Computed values

Task: estimate the r2SCAN+rVV10 result for a-In37.1Mg3.7O59.3 (remark: a learned potential made the glass; this method failed its lab check; its conductivities tend to be low).
Answer: vibrational thermal conductivity at 100 K in the Allen–Feldman model 0.449 W/m·K, vibrational thermal conductivity at 150 K in the Allen–Feldman model 0.592 W/m·K, vibrational thermal conductivity at 200 K in the Allen–Feldman model 0.692 W/m·K, vibrational thermal conductivity at 250 K in the Allen–Feldman model 0.759 W/m·K, vibrational thermal conductivity at 400 K in the Allen–Feldman model 0.860 W/m·K and vibrational thermal conductivity at 500 K in the Allen–Feldman model 0.889 W/m·K

Task: estimate the r2SCAN+rVV10 result for a-SiN:H (40 at.% Si, 55 at.% N and 5 at.% H, 2.577 g/cc) (remark: a learned potential made the glass; the glass is under strong stress).
Answer: harmonic phonon specific heat at 100 K 0.171 kJ/(kg K), harmonic phonon specific heat at 150 K 0.335 kJ/(kg K), harmonic phonon specific heat at 200 K 0.491 kJ/(kg K), harmonic phonon specific heat at 250 K 0.626 kJ/(kg K), harmonic phonon specific heat at 300 K 0.740 kJ/(kg K) and harmonic phonon specific heat at 400 K 0.906 kJ/(kg K)

Task: estimate the r2SCAN result for Ta on Zr's site in amorphous Zr2Al2O7 (mean over sites) (remark: the same calculation in HSE06 failed its lab check; a learned potential made the glass).
Answer: (+/0) charge transition level above the VBM 3.54 eV, (0/-) charge transition level above the VBM 3.98 eV and (+/-) charge transition level above the VBM 3.76 eV

Task: estimate the a learned potential result for a-Si–Y–Sc–O–N (17.2 at.% Si, 12.1 at.% Y, 9.8 at.% Sc, 48.1 at.% O and 12.8 at.% N).
Answer: density 3.812 g/cm³, number density of atoms 77.847 atoms/nm³ and average cation coordination 5.259

Q: What does r2SCAN+rVV10 give for amorphous As31Si13Se56 (remark: a learned potential made the glass; this method failed its lab check; its conductivities tend to be low)?
A: The vibrational thermal conductivity at 100 K in the Allen–Feldman model is 0.125 W/m·K, the vibrational thermal conductivity at 150 K in the Allen–Feldman model is 0.133 W/m·K, the vibrational thermal conductivity at 200 K in the Allen–Feldman model is 0.137 W/m·K, the vibrational thermal conductivity at 250 K in the Allen–Feldman model is 0.139 W/m·K, the vibrational thermal conductivity at 400 K in the Allen–Feldman model is 0.141 W/m·K and the vibrational thermal conductivity at 500 K in the Allen–Feldman model is 0.142 W/m·K.

Q: What does r2SCAN+rVV10 give for a-GeAsTeSe (atomic ratio Ge:As:Te:Se = 28:31:16:25) (remark: a learned potential made the glass)?
A: The density is 4.830 g/cm³, the modulus of elasticity in tension is 24.937 GPa, the mean coordination number ⟨r⟩ is 2.887, the average bond length is 2.496 Å and the formation energy E_f is -0.014 eV/atom.

Q: What does HSE06 give for interstitial silver (Ag_i) in a-Nb2O5 (remark: this method missed its lab check; a learned potential made the glass)?
A: The std. dev. over sites, vertical level vs. VBM, +2 → +1 is 0.38 eV.

Q: What does r2SCAN+rVV10 give for a-SiN1.222 (2.8 g/cc) (remark: a learned potential made the glass)?
A: The harmonic phonon specific heat at 500 K is 0.969 kJ/(kg K) and the harmonic phonon specific heat at 600 K is 1.03 kJ/(kg K).